Computed values

γ-indium(II) selenide
functional: HSE06@PBE
theoretical band gap: 0.85 eV
expt.: band gap 1.25 eV (γ, single crystal, 298 K, PL peak energy, exfoliated multilayer flake about 20 nm thick, photoluminescence)

IrNi3Si8 (iridium nickel silicide) (space group R-3m, No. 166)
functional: DFT (PBE)
theoretical band gap: 0.00 eV

Ag2La2Si3O10 (space group I4/mmm, No. 139), using the Na2La2Si3O10 cell parameters
functional: DFT-LDA
theoretical band gap: 1.09 eV

ordered InP0.5As0.5 (space group P-4m2, No. 115)
functional: hybrid DFT (HSE06)
theoretical band gap: 0.97 eV